Simulation summary

[PBEsol on HSE06 geometries] monoclinic ZrO2 (P21/c), La on Zr's site next to N on O's site, charge +3, spin 1/2, on the O site with 3 Zr at a mean 2.09 Å, about C1 symmetry, nucleus: Zr with 7 O at 2.04 to 2.31 Å, 3.08 Å from the atom with the most spin (remark: the isotropic part lacks core polarization): axial hyperfine parameter b of ⁹¹Zr (defined by A∥ = a + 2b) = -2.93 MHz
[HSE06] HfZrO4 (Pc), La on Zr's site next to a vacancy of O, polar orthorhombic phase, Hf and Zr in alternate (001) planes, charge 0, spin 1/2, on the O site with 1 Hf and 2 Zr at a mean 2.11 Å, about C1 symmetry, nucleus: Zr with 6 O at 2.02 to 2.24 Å, 3.58 Å from the atom with the most spin (remark: the isotropic part lacks core polarization): axial hyperfine parameter b of ⁹¹Zr (defined by A∥ = a + 2b) = -11.4 MHz